{"compound": "Mg2In2Se3Te2", "space_group": "P-3m1", "method": "LDA", "theoretical direct band gap [eV]": 1.127}
{"compound": "MnIr2", "space_group": "No. 12", "method": "LDA", "remark": "not the ground state; doubtful", "near-Fermi-level density of states (DOS, window half-width ≈ 0.2 eV) [states/eV per atom]": 0.919}